DFT results

- HfSi5CGe5 (P3m1): r2SCAN crystal density 4.709 g cm⁻³, mean NN distance 2.295 Å, lattice parameter a 3.811 Å, c-axis lattice parameter 19.46 Å, mean bond length between the Hf site and its 4 nearest neighbours 2.599 Å
- W2IrRh3Al2 (Cmcm): r2SCAN crystal density 13.73 g cm⁻³, mean NN distance 2.604 Å, lattice parameter a 5.661 Å, cell length b 13.96 Å, c-axis lattice parameter 5.646 Å
- LaHfNO2 (I212121), at 2.5 GPa: r2SCAN crystal density 8.861 g cm⁻³, mean NN distance 2.160 Å, d_min(Hf–any atom) 2.059 Å
- DyCu2Sn2 (I4/mmm): PBEsol crystal density 8.671 g cm⁻³, mean NN distance 2.702 Å, lattice parameter a 4.253 Å, c-axis lattice parameter 11.16 Å, mean bond length between the Sn site and its 5 nearest neighbours 2.593 Å